Computed values

Formula; Space group; Case; Method; Remark; Result
hydroxylated (101) face of α-cristobalite SiO₂ with 4.9 OH nm⁻² present as single silanols; -; band of the O-C stretch of CH3 bonded to O (2 modes per cell) at the reacting site after the step O-H* + Si(nPr)(OMe)3 → O-Si(nPr)(OMe)2* + MeOH, cell area 1.6 nm²; PBEsol; "such values missed their lab check in r2SCAN+rVV10; the product may have lower forms"; intensity-weighted mean harmonic frequency 1080 cm-1
Ge; -; Oᵢ–B_Ge pair, at the measured lattice, charge -1, C1 but nearly Cs symmetry, local vibrational mode: the 3rd highest of 5, mainly a stretch of Ge-B; r2SCAN; -; "harmonic frequency 541 cm-1; harmonic vibrational frequency (64-site supercell, single k-point) 545 cm-1; mode wavenumber in the harmonic approximation (defect B as B-10 rather than B-11) 565 cm-1; harmonic LVM frequency with the defect's ¹⁶O replaced by ¹⁸O 540 cm-1"
amorphous HfO2 with 6.7 OH per nm²; -; "band of the bend of OH bonded to two Hf (the 3rd highest in wavenumber of 6 such; 3 modes per cell), 1.2 nm² cell"; rev-vdW-DF2; "such values missed their lab check in r2SCAN+rVV10; one small patch, and a learned potential made the glass"; intensity-weighted mean harmonic frequency 777 cm-1
clean MgO(100) slab; -; "band of the antisymmetric deformation of CH3 bonded to Mg and Si (mixed with the antisymmetric deformation of CH3 bonded to N; antisymmetric deformation of CH3 bonded to Si; 3 modes per cell) at the reacting site after the step SiMe3(NMe2) → SiMe3* + NMe2*, cell area 1.4 nm²"; rev-vdW-DF2; "such values missed their lab check in r2SCAN+rVV10; the product may have lower forms"; intensity-weighted mean harmonic frequency 1406 cm-1
uncovered (0001) face of ruthenium; -; band of the antisymmetric N-H stretch of NH2 bonded to two Ru (2 modes per cell) at the reacting site after the step N2H4 → NH2* + NH2* (N2H4 dissociates at its N-N bond), cell area 1.0 nm²; PBEsol; "such values missed their lab check in r2SCAN+rVV10; the product may have lower forms"; intensity-weighted mean harmonic frequency 3411 cm-1
4H-SiC; -; P_C–Mg_Si pair, 4H polytype, charge -1, C3v symmetry, local vibrational mode: the highest of 5, mostly of atoms other than the defect's Mg, 2-fold degenerate; PBEsol at r²SCAN's lattice; may lie within the host's longitudinal optical band; harmonic frequency 961 cm-1
alpha-quartz GeO2; P3121; N on O's site next to N on O's site, charge +1, C1 symmetry, local vibrational mode: the highest of 5, mainly a stretch of N-N; RPBE at r²SCAN's lattice; its lab check passed, but had no case like this; harmonic frequency 1134 cm-1
GaAs(110), with one OH on each top Ga and one H on each top As; -; "band of the rock of CH3 bonded to Si (mixed with the antisymmetric Si-C stretch of CH3 bonded to Si; the 2nd highest in wavenumber of 3 such; 2 modes per cell) at the reacting site after the step O-H* + SiMe3(NMe2) → O-SiMe3* + HNMe2, 1.4 nm² cell"; rev-vdW-DF2; the product may have lower forms; intensity-weighted mean harmonic frequency 735 cm-1